DFT results

[r²SCAN+SOC] TlSbTeO6 in P312: me* = 0.39 m₀
[HISS] As2Se3 in P-3m1, sheet, 3 layers: me* = 0.11 m₀